First-principles data

According to r2SCAN+rVV10, a free-standing (-111) slab of monoclinic (P21/c) Hf0.5Zr0.5O2 with 3 cation layers (Hf and Zr in alternate planes, in-plane lattice relaxed, with areas as cut, bare) (remark: not checked against measurements; the k-mesh can miss a band edge) has an electron affinity (from the bulk band edge, mean of both faces) of 2.94 eV.
At the r²SCAN level, an In atom (bonded to 5 O; 2.84 Å from the defect) at an O vacancy (charge +2; the missing O was bonded to 2 In, 1 Ga and 1 Zn; nearest metals Zn at 2.5 Å, In at 2.8 Å, Ga at 2.8 Å, In at 3.3 Å and In at 3.5 Å) in amorphous mixed oxide of indium, gallium and zinc in the atomic proportions 3:2:1 (remark: not checked against measurements; a learned potential made the glass; includes a lasting rearrangement of the glass; without the cell's charged background, about 0.2 eV higher per unit of positive charge; with the core hole its sign may differ) shows an initial-state In 1s binding-energy shift (relative to its element's mean in the defect-free film) of 0.60 eV and an initial-state In 1s binding-energy shift (relative to the same atom without the defect) of 0.24 eV.
At the vdW-DF2 level, AlEt3 adsorbed on bare θ-TaN(0001), ending in Ta (coverage 1.12 per nm², intact) (remark: the same calculation in r2SCAN+rVV10 missed its lab check; counts from the monomer, though the vapour can be largely dimers; the surface is metastable, as it has a lower form) shows an adsorption energy (negative if bound) of -1.46 eV.
At the ωB97M-V//ωB97X-D3(BJ) level, the breakup of the free negative ion YHCl2⁻ into YHCl⁻ and Cl fragments (remark: not checked against measurements) shows a dissociation energy at 0 K of 5.45 eV.
At the TASK on r2SCAN geometries level, 3C-SiC (F-43m) with Sb on 3.12% of the Si sites (1.5×10²¹ cm⁻³) (periodic array of neutral dopants, at the undoped r2SCAN lattice, no spin-orbit coupling) (remark: not checked against measurements) shows a shift of the valence band edge on doping (aligned at the host's cores) of -0.065 eV, a spectral weight kept by the valence band edge of 99 %, a share of the valence band edge on Sb of 1.5 %, a shift of the conduction band edge on doping (aligned at the host's cores) of -0.115 eV, a spectral weight kept by the conduction band edge of 99 % and a share of the conduction band edge on Sb of 8.1 %.
According to RPBE//rev-vdW-DF2, the dissociation of SiF4* into SiF3* and F* on the Si-terminated (112) surface of tetragonal MoSi2 precovered with 14.5 F atoms/nm² (1.24 nm² cell) (remark: the surface itself rearranges; the layer rearranges into a lower form than its reference; the layer has a lower arrangement that the search missed; counts from the reactant's rearranged layer; the top may be too high, as its layer is in a higher form than the reactant's; may include a further rebuilding of the surface; only an estimate, as no saddle converged) has an activation barrier from the adsorbed reactant of 4.21 eV.
At the GGA-PBEsol level, polar orthorhombic (Pca21) HfO2 with Ca on 3.12% of the cation sites and compensating vacancies on 1.56% of the O sites (clamped to the polar phase's (001) plane at +1% biaxial strain, in its own lowest orientation, one quasi-random Hf31CaO63 cell) (remark: not checked against measurements) shows a shortest edge of the pseudocubic cell of 4.999 Å, a middle edge of the pseudocubic cell of 5.071 Å and a longest edge of the pseudocubic cell of 5.285 Å.
At the r2SCAN+rVV10 level, one Zr atom on free-standing graphene with a six-atom hole (one ring) whose 6 rim atoms each carry one F (where it lands, in a periodic sheet of 72 atoms) shows a work function (on the atom's side) of 3.21 eV.
At the transition-state theory on ωB97M-V//PBE0-D3(BJ) level, the gas-phase reaction Li(OEt) → LiH + MeCHO (remark: not checked against measurements; the saddle lies below the separated products) shows a log10 of the high-pressure rate constant in s⁻¹ (200 °C) of -4.6, a log10 of the high-pressure rate constant in s⁻¹ (300 °C) of -0.8 and a log10 of the high-pressure rate constant in s⁻¹ (400 °C) of 2.0.
At the optB88-vdW on rev-vdW-DF2 geometries level, an ordered monolayer of the sulfonic acid C12H26O3S (R-SO3H → RSO3* + ½ H2, R = dodecyl) on bare Co(0001) (remark: not checked against measurements; a small difference, which magnifies errors) shows a reaction energy per added molecule (on going from 3.17 to 3.81 per nm², negative if favourable) of -2.9 eV and a reaction energy per added molecule (on going from 3.81 to 4.76 per nm², negative if favourable) of -3.0 eV.
According to r2SCAN-D4//ωB97X-D3(BJ), the gas-phase dissociative ionization e⁻ + FeCpCl(CO) → FeCp(CO) + Cl⁺ + 2 e⁻ (remark: not checked against measurements; a ground state's spin is unsure) has a thermochemical threshold energy at 0 K of 16.51 eV.
At the PBE0-D3(BJ)//ωB97X-D3(BJ) level, the gas-phase DEA channel Si(NCO) + e⁻ → Si⁻ + NCO (remark: not checked against measurements) shows a thermochemical threshold energy at 0 K of 3.26 eV.